Calculated properties

| formula | system | method | remark | spin-up minus spin-down s-electron count in the atomic PAW sphere [electrons] | l = 1 projected spin population in the atom's PAW augmentation sphere [electrons] | d contribution to the atomic spin moment inside the PAW sphere [electrons] |
|---|---|---|---|---|---|---|
| amorphous Ga-Zn oxide (Ga:Zn = 1:1) | Zn atom (neighbours O at 1.91, 1.96, 2.06 and 2.07 Å; nearest metal Zn at 2.64 Å; 4.39 Å from the defect) at an O vacancy holding one H (charge 0; as H on metal; the missing O was bonded to 2 Ga and 2 Zn; nearest metals Ga at 1.6 Å, Ga at 1.7 Å, Zn at 2.1 Å, Zn at 2.4 Å and Zn at 2.9 Å) | r²SCAN | a learned potential made the glass; this form is never the stable one in HSE06 | 0.007 | 0.004 | 0.000 |